1. amorphous InGaZnO4 (cooled at 3 K/ps), O atom (of a hydroxyl; neighbours Zn at 2.13 Å (which has 4 O), In at 2.20 Å (6 O), In at 2.20 Å (5 O); H at 0.980 Å; 0.98 Å from the defect) at an O vacancy holding two H (charge +2; as one H on metal and a hydroxyl; the missing O was bonded to 2 In and 1 Ga; nearest metals Ga at 1.9 Å, In at 2.0 Å, In at 2.3 Å, Ga at 3.3 Å and Zn at 3.6 Å): LAK ΔSCF on r2SCAN geometries (remark: a learned potential made the glass; without the cell's charged background, about 0.2 eV higher per unit of positive charge) O 1s core-level shift (CLS) from the mean O binding energy in the pristine film 2.06 eV
2. gas-phase dissociation EtCpH → C6H7 (SMILES [CH2]C1=CC=CC1) + CH3, parent molecule: 1-ethylcyclopentadiene: PBE0-D3(BJ)//ωB97X-D3(BJ) (remark: not checked against measurements) BDE(0 K) 2.81 eV
3. In-Ga-O in the amorphous phase (In:Ga at. ratio 1:2), O atom (bonded to 1 In and 2 Ga at 1.84 to 2.21 Å), defect-free quenched configuration #2: HSE06 on r2SCAN geometries (remark: such values missed their lab check; a learned potential made the glass) ¹⁷O C_Q -2.97 MHz
4. reactant complex (RC) for the ligand-exchange reaction PtCl2(CO)2 + SiH2I2 → PtClI(CO)2 + SiH2ClI in the gas phase, singlet: ωB97X-D3(BJ) Si-Cl bond distance (bond that forms during the reaction) 4.06 angstrom, MBO(Si–Cl) for the bond formed during the reaction 0.00
5. clean monoclinic ZrO$_{2}$($\bar{1}$11) slab, C atom (in C3H9Si; bonded to 3 H and Si; one of 3 alike) of reacted SiMe3Cl (split into C3H9Si (on O) and Cl (on Zr)), coverage = 0.75/nm2: HSE06 ΔSCF on r2SCAN+rVV10 geometries (remark: its lab check passed, but had no case like this; other products may be lower) C 1s binding energy (referenced to the vacuum level of the adsorbate-free surface, calibrated to one measured line) 289.43 eV
6. F/Al$_{3}$Zr(111) (L1_2, 1 adatom/cell), in-plane cell area 116 Å²: LAK + Boltzmann transport (remark: the same calculation in r2SCAN missed its lab check on pure metals; a wider cell would probably scatter more) diffuse scattering fraction 1 - p (0 for specular scattering) 0.563, dρ/d(1/t) per surface in the thick-film limit 9.90 μΩ cm nm, non-specular (diffuse) scattering cross section per defect 8.6 Å², Δ(ρt) relative to the clean surface, per defect per nm² 1.51 μΩ cm nm
7. nitrogen substituting for oxygen in amorphous indium gallium zinc oxide (In:Ga:Zn = 1:1:2), O site originally coordinated by three Zn (1.93, 2.01, 2.11 Å) and one In (2.08 Å): r2SCAN (remark: a learned potential made the glass; not checked against measurements, and a related check on crystals missed; one site in one model) energy change on filling the oxygen vacancy from ½N$_{2}$ (charge 0 before and -1 after, Fermi level at the conduction band edge, negative if favourable) 1.36 eV, energy change on filling the oxygen vacancy from ½N$_{2}$ (charge +2 before and -1 after, Fermi level at the conduction band edge, negative if favourable) 1.15 eV
8. the reaction Al(CH3CH(CH2)CH3)* + H* → Al* + CH3CH(CH3)CH3* on Al/Co-terminated CoAl(110): optB88-vdW//rev-vdW-DF2 (remark: the same calculation in rev-vdW-DF2 missed its lab check) barrier height from the separately adsorbed reactants 1.92 eV
9. bare Ru(0001), bis(ethylcyclopentadienyl)ruthenium adsorbed on a full inhibitor layer of 3-hexyne (bound by hexyne → C6H9* + ½ H2; 3.2 per nm²), less one molecule per cell,, 1.57 nm² cell: r2SCAN+rVV10 minimum distance between hydrogen atoms of the molecule and hydrogen atoms of the inhibitors 2.10 angstrom, height of the precursor's Ru relative to the undisturbed layer's topmost non-H atom 3.0 angstrom, net Bader charge on the adsorbed molecule 0.01 e
10. the gas-phase reaction WO2F2 + H2 → WO2HF + HF: transition-state theory on ωB97M(2)//PBE0-D3(BJ) (remark: not checked against measurements) log10(k′/s⁻¹), with k′ the pseudo-first-order rate constant at 100 Pa co-reactant and 200 °C -11.0, log10(k′/s⁻¹), with k′ the pseudo-first-order rate constant at 100 Pa co-reactant and 300 °C -8.4, log10(k′/s⁻¹), with k′ the pseudo-first-order rate constant at 100 Pa co-reactant and 400 °C -6.6
11. amorphous SiBCN with 8% H (modelled as Si28B24N54C8H10), one NH3 molecule: r2SCAN+rVV10 (remark: not checked against measurements; the glass is a bond-switching model; for the intact gas, which may also react with the glass; in some cells the gas only turns or shifts at the saddle, or the barrier is only a lower bound for its path, or a lower path may be missing, or counted from a lower form of the glass) median permeation activation energy E$_{P}$ (5 cells, maximum along the most favorable pathway through the glass, measured from the free gas) 0.60 eV, ZPVE-corrected permeation energy barrier (top of the easiest percolation path through the glass, free gas taken as zero, median over 5 cells) 0.70 eV, activation energy for diffusion, from the most stable site to the top of the easiest path through the glass (median of 5 cells) 2.63 eV, diffusion barrier including zero-point energy, from the lowest-energy site to the top of the easiest path through the glass (median over 5 cells) 2.58 eV
12. CH$_{3}$CH$_{2}$CH$_{2}$ on a ScSi(010) surface terminated by both Sc and Si atoms (indexed with c < a < b): RPBE//rev-vdW-DF2 (remark: the same calculation in rev-vdW-DF2 missed its lab check; the program warned about an electronic state) formation energy w.r.t. CH$_{4}$(g) + H$_{2}$(g) 2.11 eV
13. F–Si(100)(2×1) with one Si–F bond per dimer atom, surface F atom (bonded to Si, and to Hf of the adsorbate; level with the adsorbate-free surface's top heavy atom) beside intact adsorbed HfCl4, coverage = 0.85/nm2: r2SCAN ΔSCF on r2SCAN+rVV10 geometries (remark: its lab check passed, but had no case like this; at best metastable, as a reacted form is lower) F 1s binding energy (referenced to the vacuum level of the adsorbate-free surface, calibrated to one measured line) 692.33 eV
14. α-Al$_{2}$O$_{3}$, C–vacancy complex (C$_{O}$–V$_{O}$), charge 0, atom: C with 4 Al at 1.87 to 1.99 Å, part of the defect: HSE06 ΔSCF on r2SCAN geometries (remark: such values missed their lab check) C 1s binding energy minus that of carbon substituting for aluminum in charge state +1 -12.34 eV
15. bare TiN(100), reaction [C2H3O2]* + MoOCl4 → Cl* + [C2H3O2]MoOCl3* at a full inhibitor layer of acetic acid (bound by AcOH → C2H3O2* + ½ H2; 5.6 per nm²), 1.78 nm² cell, gas at 10 Pa: transition-state theory on rev-vdW-DF2//r2SCAN+rVV10 (remark: not checked against measurements; an unconfirmed saddle; each molecule is taken to wait as the bound ion; the adsorbed precursor is ionized, so this holds only at about one per cell; the product can fall back, so it assumes a further step that takes 1 s; with estimated vibrations) log10(net TOF / s⁻¹) at 250 °C, without competing reactions -11.4, log10(net TOF / s⁻¹) at 400 °C, without competing reactions -7.3, log10(net TOF / s⁻¹) at 550 °C, without competing reactions -8.2
16. Ta(NMe2)5 adsorbed on α-cristobalite SiO2(101) with 2.4 OSiMe3 and 2.4 OH per nm², adsorbed without dissociation, 0.61/nm²: r2SCAN+rVV10 (remark: not checked against measurements; one of several forms of this termination) ΔE$_{ads}$ (negative means binding) -0.68 eV